Simulation summary

HSE06 hybrid DFT gives a 2D form of WTe2 (space group No. 187) (thickness of 3 layers) an electron affinity χ of 3.56 eV.
HSEsol predicts that the (100) surface of MgCd2Hg2S5 (space group Imm2) (6.2 Å film) has an electron affinity χ of 4.14 eV.
rev-vdW-DF2 predicts that the (100) face of Sr2OPo (space group No. 129) (9.6-Å-thick slab) has an electron affinity χ of 2.72 eV.
rVV10 predicts that a 2D form of Ge2Bi2S5 (space group No. 164) (thickness of 2 layers) has an electron affinity χ of 5.29 eV.